DFT results

HSE06+D3(BJ) run on rhombohedral CeHI2 (space group R3m) finished: magnetic moment per atom = 0.25 Bohr magnetons per atom
PBEsol run on orthorhombic Ni3Co3PtMn (space group Amm2), keeping the MnFeCo3Ni3 lattice finished: magnetic moment per atom = 1.12 Bohr magnetons per atom
r2SCAN run on monoclinic Ni4Au3 (space group C2/m), ferromagnetic finished: magnetic moment per atom = 0.37 Bohr magnetons per atom
HSE06 run on Ba2PdNiSb2 (space group P-6m2), -1.2% biaxial strain in the (0001) plane (remark: doubtful: the cells may be in different spin or electronic states, so their differences needn't come from the stated change) finished: magnetic moment per atom = 0.05 Bohr magnetons per atom